the gas-phase dissociation MoO(OEt) → Mo(OEt) + O by B2GP-PLYP-D3(BJ)//ωB97X-D3(BJ) (remark: not checked against measurements) => bond dissociation energy at 0 K 6.96 eV
separation of gas-phase Ag(OH) into neutral Ag and OH fragments by B2GP-PLYP-D3(BJ)//ωB97X-D3(BJ) (remark: not checked against measurements) => bond dissociation energy at 0 K 2.31 eV
gas-phase dissociation InCl(OiPr) → InCl + OiPr by B2GP-PLYP-D3(BJ)//ωB97X-D3(BJ) (remark: not checked against measurements) => bond dissociation energy at 0 K 1.15 eV
gas-phase dissociation InMe(OAc) → In(OAc) + CH3 by r2SCAN-D4//ωB97X-D3(BJ) (remark: not checked against measurements) => bond dissociation energy at 0 K 0.73 eV
gas-phase dissociation HtBu-amd → CH3C(NH)NC(CH3)3 + tBu, parent molecule: N,N'-di-tert-butylacetamidine by ωB97M-V//ωB97X-D3(BJ) (remark: not checked against measurements) => bond dissociation energy at 0 K 3.29 eV
dissociation of gaseous Ni(CO)3(PF3) into Ni(CO)3 and PF3 by PBE0-D3(BJ)//ωB97X-D3(BJ) (remark: not checked against measurements) => bond dissociation energy at 0 K 1.15 eV
separation of gas-phase Sc(NH2) into neutral Sc and NH2 fragments by PBE0-D3(BJ)//ωB97X-D3(BJ) (remark: not checked against measurements) => bond dissociation energy at 0 K 3.64 eV
gas-phase dissociation TaF4(OiPr) → TaF4 + OiPr by ωB97M-V//ωB97X-D3(BJ) (remark: not checked against measurements) => bond dissociation energy at 0 K 4.69 eV
gas-phase dissociation WPhCl5 → WPhCl4 + Cl by r2SCAN-D4//ωB97X-D3(BJ) (remark: not checked against measurements) => bond dissociation energy at 0 K 2.10 eV
gas-phase bond fission of SeS2 yielding SeS + S by PBE0-D3(BJ)//ωB97X-D3(BJ) (remark: not checked against measurements) => bond dissociation energy at 0 K 2.41 eV
gas-phase bond fission of CHI3 yielding CI3 + H by ωB97M-V//ωB97X-D3(BJ) (remark: not checked against measurements) => bond dissociation energy at 0 K 3.90 eV
gas-phase dissociation SiMeF → SiF + CH3 by ωB97M-V//ωB97X-D3(BJ) (remark: not checked against measurements) => bond dissociation energy at 0 K 3.28 eV
gas-phase bond fission of MnI(CO)2 yielding Mn(CO)2 + I by PBE0-D3(BJ)//ωB97X-D3(BJ) (remark: not checked against measurements) => bond dissociation energy at 0 K 2.95 eV
gas-phase bond fission of MnO(OH) yielding Mn(OH) + O by r2SCAN-D4//ωB97X-D3(BJ) (remark: not checked against measurements) => bond dissociation energy at 0 K 4.45 eV
gas-phase bond fission of WF5(OH) yielding WF4(OH) + F by r2SCAN-D4//ωB97X-D3(BJ) (remark: not checked against measurements) => bond dissociation energy at 0 K 5.14 eV
the gas-phase dissociation Fe(OH)(Me-amd) → Fe(Me-amd) + OH, Me-amd: N,N'-dimethylacetamidinato by PBE0-D3(BJ)//ωB97X-D3(BJ) (remark: not checked against measurements; a ground state's spin is unsure) => bond dissociation energy at 0 K 4.59 eV
gas-phase dissociation Ta(NtBu)Cl → TaCl + NtBu by PBE0-D3(BJ)//ωB97X-D3(BJ) (remark: not checked against measurements; includes a large, rough spin-orbit shift; a ground state's spin is unsure) => bond dissociation energy at 0 K 5.97 eV
dissociation of gaseous SnCl2(C2H4) into SnCl2 and C2H4 by CCSD(T)//ωB97X-D3(BJ) (remark: not checked against measurements) => bond dissociation energy at 0 K 0.30 eV
gas-phase bond fission of GaBr3(CO) yielding GaBr2(CO) + Br by CCSD(T)//ωB97X-D3(BJ) (remark: not checked against measurements) => bond dissociation energy at 0 K 3.64 eV
dissociation of gaseous Co(CO)2(NO)(N2) into Co(CO)(NO)(N2) and CO by r2SCAN-D4//ωB97X-D3(BJ) (remark: not checked against measurements) => bond dissociation energy at 0 K 1.75 eV
gas-phase dissociation SnH2Me → SnHMe + H by ωB97M-V//ωB97X-D3(BJ) (remark: not checked against measurements) => bond dissociation energy at 0 K 2.01 eV
gas-phase dissociation InMe3(NMe3) → InMe3 + NMe3 by PBE0-D3(BJ)//ωB97X-D3(BJ) (remark: not checked against measurements) => bond dissociation energy at 0 K 0.77 eV
gas-phase dissociation SnMe3(vinyl) → SnMe2(vinyl) + CH3 by ωB97M-V//ωB97X-D3(BJ) (remark: not checked against measurements) => bond dissociation energy at 0 K 2.97 eV
gas-phase bond fission of ReOF3 yielding ReF3 + O by B2GP-PLYP-D3(BJ)//ωB97X-D3(BJ) (remark: not checked against measurements) => bond dissociation energy at 0 K 6.35 eV